With rev-vdW-DF2, we obtain for the band of the rock of SiH2 bonded to two Si (one mode per cell) at the reacting site before the step Cl* + H* → HCl(g) (with both atoms from the first of two neighbouring top atoms that aren't dimerised (SiH-Cl and SiH-H); each site atom also has an outer H) on otherwise H-covered Si(001)-2×1 (2.4 nm² cell) (remark: not checked against measurements; less sure, as it couples to atoms that were held) an IIR per cell (E ⊥ surface) of 0.0 km/mol.

Calculations on the band of the Si-O stretch of OH bonded to Hf and Si (mixed with the motion of the slab's own bonds; one mode per cell) at the reacting site after the step Hf-O-H* + SiH3(NiPr2) → Hf-O-SiH3* + HNiPr2 (earlier: HfCl4 binds at O-H and loses Cl as HCl, then H2O replaces the grafted group's Cl with OH, releasing HCl (three times)) on α-cristobalite SiO₂(101) surface with 4.9 single silanol groups per nm² (1.6 nm² per periodic cell) with GGA-PBEsol (remark: not checked against measurements; the product may have lower forms; rough, from few k-points) yield an IR intensity per cell summed over both in-plane directions of 260 km/mol.